{"formula": "Ag4CuPdIn2", "sg": "Pmm2", "xc": "SevenNet-0 (machine-learned potential)", "enthalpy of formation [eV/atom]": -0.11}
{"formula": "Ga3PAs2", "sg": "I-4m2", "xc": "PBEsol", "remark": "doubtful", "average high-frequency dielectric constant": 13.19, "n_avg (long-wavelength limit, mean over directions)": 3.631}